[DFT (r2SCAN)] zinc impurity at the asymmetric Σ9 CSL boundary on (111)/(-1-15), tilted about [1-10], in fcc Cu, solute concentration at the boundary of 1 atom/1.00 nm² (remark: not checked against measurements): free-surface segregation energy from a substitutional site in bulk Cu (negative if bound) (solute left where the cleavage finds it) = -0.24 eV